DFT results

Q: What does PET-OMat-S (machine-learned potential) give for the (101) face of tetragonal Y3ScAg2 in P4/mmm (17.0-Å-thick slab)?
A: The surface energy is 0.97 J/m².

Q: What does r²SCAN+SOC give for the (110) surface of Sc8RuCu2 in C2/m (13.4 Å film)?
A: The surface energy is 1.58 J/m².

Q: What does DFT (r2SCAN) give for the (001) face of tetragonal HoTiGe in P4/nmm (7.6-Å-thick slab) (remark: doubtful: the cell isn't fully relaxed)?
A: The surface energy is 0.81 J/m².

Q: What does hybrid DFT (HSE06) give for the (100) face of tetragonal Cs2SnCl3Br in I4mm (8.2-Å-thick slab)?
A: The surface energy is 0.11 J/m².

Task: estimate the SevenNet-l3i5 (machine-learned potential) result for the (100) face of orthorhombic platinum dibismuthide in Pnnm (11.2-Å-thick slab).
Answer: surface energy 0.89 J/m²

Q: What does DFT (r2SCAN) give for the (110) face of cubic lithium magnesium nitride in F-43m (5.3-Å-thick slab)?
A: The surface energy is 1.55 J/m².

Q: What does DFT (PBEsol) give for the (100) face of tetragonal SrMn2C2 in I4/mmm (7.1-Å-thick slab)?
A: The surface energy is 2.04 J/m².

Q: What does DFT (r2SCAN) give for the (001) surface of Zr6N2O in Pnnm (4.9 Å film)?
A: The surface energy is 2.20 J/m².

Q: What does DFT (r2SCAN) give for the (110) face of tetragonal Ti4CuGa5 in P4/m (17.5-Å-thick slab)?
A: The surface energy is 2.12 J/m².

Task: estimate the DFT (PBEsol) result for the (100) surface of Ga4AlAs5 in I-4 (18.0 Å film).
Answer: surface energy 1.02 J/m²

Task: estimate the DFT (LDA) result for the (001) face of monoclinic Nb4Au in C2/m (16.2-Å-thick slab) (remark: doubtful: it includes the strain energy of another functional's geometry).
Answer: surface energy 2.66 J/m²

Q: What does SCAN+rVV10 give for the (010) face of monoclinic BaAgBiSe3 in P2_1/m (4.3-Å-thick slab) (remark: doubtful: it includes the strain energy of another functional's geometry)?
A: The surface energy is 0.51 J/m².

Q: What does DFT (LDA) give for the (11-20) face of rhombohedral BaIrNiCu in R3m (8.4-Å-thick slab) (remark: doubtful: it includes the strain energy of another functional's geometry)?
A: The surface energy is 1.60 J/m².

Task: estimate the PET-OMat-S (machine-learned potential) result for the (110) face of orthorhombic Pd5Sn in Cmme (9.1-Å-thick slab).
Answer: surface energy 1.14 J/m²

Task: estimate the DFT (r2SCAN) result for the (110) face of tetragonal SrRhAuGa2 in P4/nmm (4.4-Å-thick slab).
Answer: surface energy 1.10 J/m²

Task: estimate the hybrid DFT (HSE06) result for the (100) face of orthorhombic ZrMoO4 in Cmmm (13.4-Å-thick slab) (remark: doubtful: it includes the strain energy of another functional's geometry).
Answer: surface energy 1.00 J/m²